Computed values

[RPBE-D3//r2SCAN+rVV10] SiF2 on α-quartz SiO2(0001) with 9.7 geminal silanols per nm², coverage 0.70 per nm², intact (remark: the same calculation in r2SCAN+rVV10 missed its lab check): adsorption energy E_ads (negative = exothermic) = -0.36 eV
[r2SCAN] InGaZnO4 (amorphous, quench rate = 270 K/ps), O atom (bonded to 2 In and 1 Zn; 2.88 Å from the defect) at interstitial H (charge -1; as H on metal; nearest metals In at 1.8 Å, Zn at 2.1 Å, In at 2.8 Å, Ga at 3.1 Å and Zn at 3.3 Å) (remark: such values missed their lab check; a learned potential made the glass; usually not the lowest form at this charge; includes a lasting rearrangement of the glass): ¹⁷O quadrupole coupling C_Q (eQV_zz/h) = 4.96 MHz, EFG tensor asymmetry = 0.23
[PBE0-D3(BJ)//ωB97X-D3(BJ)] gas-phase ion-pair formation e⁻ + nPrNH2 → CH3CH2CHNH2⁺ + H⁻ + e⁻, parent molecule: propylamine (remark: not checked against measurements): reaction threshold energy from thermochemistry at 0 K = 8.71 eV
[transition-state theory with Eckart tunneling on PBE0-D3(BJ)//ωB97X-D3(BJ)] vapor-phase conversion of TaF5 and SiCl3 into TaF4 and SiCl3F by an abstraction mechanism (remark: not checked against measurements; a lower saddle may exist; strong spin-orbit coupling is left out): log10(k_∞/cm³ molecule⁻¹ s⁻¹) at 100 °C = -17.1, log10(k_∞/cm³ molecule⁻¹ s⁻¹) at 200 °C = -16.7, log10(k_∞/cm³ molecule⁻¹ s⁻¹) at 300 °C = -16.4, log10(k_∞/cm³ molecule⁻¹ s⁻¹) at 400 °C = -16.2